Simulation summary

Task: estimate the revPBE result for N6Nb2TaV3 (space group P-6m2) (remark: doubtful: it includes the strain energy of another functional's geometry).
Answer: ΔE_f -1.16 eV per atom